compound; system; functional; median speed (heat carriers along the best direction) [km/s]; median lifetime (heat carriers along the best direction) [ps]
β-sodium manganese(III) oxide; at 600 K; r2SCAN+U; 3.5; 1.0